DFT results

- non-crystalline Hf0.8Lu0.2O0.76N0.76: r2SCAN with HSE06's shift (remark: a learned potential made the glass) calculated Tauc gap 3.28 eV, refractive index at 633 nm 2.448
- amorphous Si50Al25Y25 oxynitride with 15% N: r2SCAN with HSE06's shift (remark: a learned potential made the glass) calculated Tauc gap 5.68 eV, refractive index at 633 nm 1.735
- non-crystalline S63Ge22Ag15: r2SCAN with HSE06's shift (remark: a learned potential made the glass; this method failed a lab check: Tauc gap, between like materials) calculated Tauc gap 1.86 eV
- non-crystalline TiO2-Ta2O5-BaO (molar ratio 67.5:25:7.5): r2SCAN with HSE06's shift (remark: a learned potential made the glass) calculated Tauc gap 4.16 eV, refractive index at 633 nm 2.240
- non-crystalline La2O3-Nb2O5 (molar ratio 61:39): r2SCAN with HSE06's shift (remark: a learned potential made the glass) calculated Tauc gap 4.66 eV, refractive index at 633 nm 2.089
- non-crystalline Se50Te39Ge11: r2SCAN with HSE06's shift (remark: a learned potential made the glass; this method failed a lab check: Tauc gap, between like materials) calculated Tauc gap 0.887 eV
- non-crystalline Si0.79Zr0.21ON0.67: r2SCAN with HSE06's shift (remark: a learned potential made the glass) calculated Tauc gap 3.99 eV, refractive index at 633 nm 1.875
- amorphous Ge30S45Te20Se5: r2SCAN with HSE06's shift (remark: a learned potential made the glass; this method failed a lab check: Tauc gap, between like materials) calculated Tauc gap 1.28 eV
- non-crystalline Si0.57Al0.3Y0.13O1.41N0.25: r2SCAN with HSE06's shift (remark: a learned potential made the glass) calculated Tauc gap 5.43 eV, refractive index at 633 nm 1.683
- non-crystalline SiO2-B2O3-P2O5 (molar ratio 81:13.1:6): r2SCAN with HSE06's shift (remark: a learned potential made the glass) calculated Tauc gap 8.04 eV, refractive index at 633 nm 1.458
- non-crystalline Sb50S21As20Te9: r2SCAN with HSE06's shift (remark: a learned potential made the glass; this method failed a lab check: Tauc gap, between like materials) calculated Tauc gap 0.520 eV
- non-crystalline HfO2-Ta2O5-ZrO2 (molar ratio 66.2:27.4:6.4): r2SCAN with HSE06's shift (remark: a learned potential made the glass) calculated Tauc gap 4.88 eV, refractive index at 633 nm 2.125
- non-crystalline ZnO-WO3-SnO2 (molar ratio 72:15:13): r2SCAN with HSE06's shift (remark: a learned potential made the glass) calculated Tauc gap 3.40 eV, refractive index at 633 nm 2.075
- non-crystalline Si0.94Y0.06O0.79N0.79: r2SCAN with HSE06's shift (remark: a learned potential made the glass) calculated Tauc gap 4.85 eV, refractive index at 633 nm 1.810
- amorphous Ta78Bi22 oxide: r2SCAN with HSE06's shift (remark: a learned potential made the glass) calculated Tauc gap 4.34 eV, refractive index at 633 nm 2.168
- non-crystalline HfO2-La2O3 (molar ratio 75.8:24.2): r2SCAN with HSE06's shift (remark: a learned potential made the glass) calculated Tauc gap 5.47 eV, refractive index at 633 nm 2.073
- amorphous Ge25Ga13Se62: r2SCAN with HSE06's shift (remark: a learned potential made the glass; this method failed a lab check: Tauc gap, between like materials) calculated Tauc gap 1.53 eV
- amorphous As40Sb25Te35: r2SCAN with HSE06's shift (remark: a learned potential made the glass; this method failed a lab check: Tauc gap, between like materials) calculated Tauc gap 0.539 eV
- non-crystalline Si0.56Al0.22Zr0.22O1.33N0.37: r2SCAN with HSE06's shift (remark: a learned potential made the glass) calculated Tauc gap 4.25 eV, refractive index at 633 nm 1.822
- non-crystalline La0.6Hf0.4O1.03N0.44: r2SCAN with HSE06's shift (remark: a learned potential made the glass) calculated Tauc gap 3.26 eV, refractive index at 633 nm 2.289
- non-crystalline Si0.62Y0.22B0.16O1.21N0.4: r2SCAN with HSE06's shift (remark: a learned potential made the glass) calculated Tauc gap 4.94 eV, refractive index at 633 nm 1.757
- non-crystalline La0.91Hf0.09O1.43N0.08: r2SCAN with HSE06's shift (remark: a learned potential made the glass) calculated Tauc gap 3.81 eV, refractive index at 633 nm 2.117
- amorphous La50Pb37Hf13 oxide: r2SCAN with HSE06's shift (remark: a learned potential made the glass) calculated Tauc gap 3.22 eV, refractive index at 633 nm 2.212
- non-crystalline TiO2-Bi2O3 (molar ratio 81.7:18.3): r2SCAN with HSE06's shift (remark: a learned potential made the glass) calculated Tauc gap 3.71 eV, refractive index at 633 nm 2.432
- non-crystalline HfO2-Al2O3 (molar ratio 71:29): r2SCAN with HSE06's shift (remark: a learned potential made the glass) calculated Tauc gap 5.68 eV, refractive index at 633 nm 1.950
- non-crystalline Te40Se35Ge25: r2SCAN with HSE06's shift (remark: a learned potential made the glass; this method failed a lab check: Tauc gap, between like materials) calculated Tauc gap 0.893 eV
- amorphous Ge19Se50Te31: r2SCAN with HSE06's shift (remark: a learned potential made the glass; this method failed a lab check: Tauc gap, between like materials) calculated Tauc gap 1.09 eV
- non-crystalline ZrO2-TiO2 (40 mol% TiO2, balance ZrO2): r2SCAN with HSE06's shift (remark: a learned potential made the glass) calculated Tauc gap 4.22 eV, refractive index at 633 nm 2.274
- amorphous Ta50Nb30Bi20 oxide: r2SCAN with HSE06's shift (remark: a learned potential made the glass) calculated Tauc gap 4.13 eV, refractive index at 633 nm 2.170
- non-crystalline SiO2-B2O3 (molar ratio 82.4:17.6): r2SCAN with HSE06's shift (remark: a learned potential made the glass) calculated Tauc gap 8.36 eV, refractive index at 633 nm 1.463
- non-crystalline Ta2O5-TiO2-Nb2O5-TeO2 (molar ratio 7.8:12.3:3.9:76): r2SCAN with HSE06's shift (remark: a learned potential made the glass) calculated Tauc gap 3.63 eV
- non-crystalline Zr0.95Hf0.05O2: r2SCAN with HSE06's shift (remark: a learned potential made the glass) calculated Tauc gap 5.06 eV, refractive index at 633 nm 2.199